Computed values

Compound & System & Theory & Remark & XPS chemical shift ΔE_b of the Zn 2p level relative to its mean in the defect-free film [eV] \\
\hline
amorphous InGaZnO4 generated with a cooling rate of 3 K/ps & Zn atom (with a share of the trapped electrons; neighbours O at 1.96, 2.21 and 2.31 Å; nearest metal Zn at 2.53 Å; 1.57 Å from the defect) at an O vacancy holding one H (charge -1; as H on metal; the missing O was bonded to 2 Ga and 2 Zn; nearest metals Zn at 1.3 Å, Zn at 1.6 Å, Ga at 2.3 Å, In at 2.8 Å and Ga at 3.2 Å) & r2SCAN ΔSCF & not checked against measurements; a learned potential made the glass; it may ionize in a larger cell; metals trap two of the electrons, and in HSE06 such forms are almost never as stable as charge +1; without the cell's charged background, about 0.2 eV higher per unit of positive charge & -0.22 \\